- hydroxylated monoclinic HfO2(001) surface (7.6 bridging OH/nm²), surface Hf atom (bonded to 6 O, and to N of the adsorbate; 1.1 Å below the adsorbate-free surface's top heavy atom) beside intact adsorbed pyridine, coverage = 0.95/nm2: PBEsol ΔSCF on r²SCAN+rVV10 geometries (remark: its lab check passed, but had no case like this; less sure for a transition metal in a compound) Hf 4f7/2 core-level shift with respect to the substrate line -0.07 eV
- amorphous SiO2 surface at a coverage of 4.1 Si-CH3 groups per nm², Hf atom (bonded to 4 O, and to O of the surface) of intact adsorbed Hf(OEt)4, coverage = 0.34/nm2: r²SCAN ΔSCF on r²SCAN+rVV10 geometries (remark: not checked against measurements; one small patch, and a learned potential made the glass; less sure for a transition metal in a compound) core-level Hf 4f7/2 binding-energy shift (relative to Hf bonded to 4 O in gaseous Hf(OEt)4) -0.73 eV, initial-state part of the Hf 4f7/2 shift (relative to Hf bonded to 4 O in gaseous Hf(OEt)4) -0.12 eV, final-state (screening) part of the Hf 4f7/2 shift (relative to Hf bonded to 4 O in gaseous Hf(OEt)4) -0.61 eV
- hydroxylated monoclinic ZrO2(-111), with 4.5 bridging OH per nm², Hf atom (in C6H16HfN2; bonded to 2 N, and to 4 O of the surface) of the adsorbed product of the step O-H* + O-Hf(NEtMe)3* → (O)2Hf(NEtMe)2* + HNEtMe (earlier: Hf(NEtMe)4 binds at O-H and loses NEtMe as HNEtMe), coverage 0.75 per nm²: HSE06 ΔSCF on r²SCAN+rVV10 geometries (remark: not checked against measurements; the product may have lower forms; less sure for a transition metal in a compound) Hf 4f7/2 binding energy shift relative to Hf bonded to 4 N in gas-phase Hf(NEtMe)4 -0.25 eV